First-principles data

| Formula | System | Method | Remark | Result |
|---|---|---|---|---|
| free-standing α-Ga2O3(01-12) slab (corundum, R-3c) with 7 cation layers | orientation given in the axes of a 5.0 × 5.0 × 13.4 Å cell, both faces clean | r²SCAN+rVV10 | not checked against measurements | interlayer separation Δz between cation planes 1 and 2 (plane 1 on the higher-vacuum-level side) 1.944 Å; interlayer separation Δz between cation planes 2 and 3 (plane 1 on the higher-vacuum-level side) 1.555 Å; interlayer separation Δz between cation planes 3 and 4 (plane 1 on the higher-vacuum-level side) 2.094 Å; interlayer separation Δz between cation planes 4 and 5 (plane 1 on the higher-vacuum-level side) 1.514 Å; interlayer separation Δz between cation planes 5 and 6 (plane 1 on the higher-vacuum-level side) 2.168 Å; interlayer separation Δz between cation planes 6 and 7 (plane 1 on the higher-vacuum-level side) 1.376 Å |
| bare Ru(0001) | surface Ru atom (bonded to H and 9 Ru; level with the adsorbate-free surface's top heavy atom; one of 6 alike) beside reacted AsH3 (split into As (on Ru) and 3 × H (on Ru)), coverage 0.99 per nm² | r²SCAN on r²SCAN+rVV10 geometries | other products may be lower | Bader effective charge of ruthenium in the ground state 0.02 e; Bader atomic charge q(Ru) in the core-hole final state, hole charge counted -0.26 e |
| single N adatom on a freestanding 1T-SnS2 monolayer | - | dielectric-dependent range-separated hybrid r²SCAN | the same atoms are lower as another defect; such values missed their lab check | (+/0) charge transition level above the VBM 1.40 eV; (+/0) charge transition level below the CBM 2.18 eV; (+1/0) charge transition level relative to the vacuum level -6.62 eV; (0/-) charge transition level above the VBM 2.61 eV; (0/-) charge transition level below the CBM 0.97 eV; (0/-1) charge transition level relative to the vacuum level -5.41 eV |
| gas-phase insertion MoH2Cp2 + SiH2 → MoH(SiH3)Cp2 | - | ωB97X-D3(BJ) | - | q_Hirshfeld(Mo) in the product 0.32 e; q_Hirshfeld(Si) in the product 0.08 e |
| SiC (polytype 3C, space group F-43m, dopant P, Si-site dopant occupancy 6.25%, concentration 3.0×10²¹ cm⁻³) | neutral dopants in a periodic supercell, undoped r2SCAN lattice parameters, without SOC | r²SCAN | the same calculation in HSE06 missed its lab check | Fermi level position above the VBM 2.646 eV; electron effective mass from the plasma frequency 0.425 m_0; intraband plasma frequency 3.13 eV |
| pristine (-111) facet of m-HfO2 | C atom (in C3H9Si; bonded to 3 H and Si; one of 3 alike) of the adsorbed product of the step SiMe3Cl → SiMe3* + Cl*, adsorbed at an areal density of 0.76/nm² | r²SCAN on r²SCAN+rVV10 geometries | the product may have lower forms | Bader effective charge of carbon in the ground state -0.78 e; Bader atomic charge q(C) in the core-hole final state, hole charge counted -1.44 e; Bader electrons gained by the adsorbate upon core-hole creation (overestimates the charge transfer) 0.12; max–min spread in initial-state C 1s chemical shifts among like atoms 0.35 eV |
| clean (111) facet of Cu | bis(ethylcyclopentadienyl)ruthenium adsorbed on a full inhibitor layer of methanethiol (bound by MeSH → CH3S* + ½ H2; 6.1 per nm²), less one molecule per cell,, 1.48 nm² slab cell, gas phase at 10 Pa | transition-state theory on rev-vdW-DF2//r²SCAN+rVV10 | not checked against measurements; the inhibitors move aside, over an unknown barrier; with estimated vibrations | log10 of the fractional coverage of physisorbed or chemisorbed intact molecules in equilibrium with the gas at 250 °C, not counting reactions -8.2 |
| bare Ge(001)-2×1 surface | reaction SiHCl3(g) → SiCl3* + H* (dissociative adsorption) at the two atoms of one dimer (bare Ge and bare Ge), surface cell area 2.56 nm² | rev-vdW-DF2//r²SCAN+rVV10 | not checked against measurements | adsorption energy prior to reaction, negative for binding -0.41 eV; E(product) − E(separated reactants) -1.42 eV |